According to r2SCAN, Ni5Si3 (space group #65) has a reflection dip wavelength λ_dip of 750 nm and a reflectance at the local minimum of the reflection spectrum of 47 %.
According to r2SCAN, Tb4RhCd (space group F-43m) has a reflection dip wavelength λ_dip of 610 nm and a reflectance at the local minimum of the reflection spectrum of 50 %.
According to r2SCAN, ScMgNiZn (space group #216) has a reflection dip wavelength λ_dip of 520 nm and a reflectance at the local minimum of the reflection spectrum of 40 %.
At the r2SCAN level, Ru2Ir3 (space group #11) shows a reflection dip wavelength λ_dip of 630 nm and a reflectance at the local minimum of the reflection spectrum of 63 %.
According to r2SCAN+rVV10, LaIn3Te4 (space group #166) has a reflection dip wavelength λ_dip of 720 nm and a reflectance at the local minimum of the reflection spectrum of 32 %.
According to r2SCAN, Ca5Pt2Bi (space group #140) has a reflection dip wavelength λ_dip of 730 nm and a reflectance at the local minimum of the reflection spectrum of 32 %.
According to r2SCAN+rVV10, Y6SbTe3Se2 (space group #12) has a reflection dip wavelength λ_dip of 510 nm and a reflectance at the local minimum of the reflection spectrum of 19 %.
According to r2SCAN+rVV10, ZrTa2Se6 (space group C2/m) has a reflection dip wavelength λ_dip of 410 nm and a reflectance at the local minimum of the reflection spectrum of 20 %.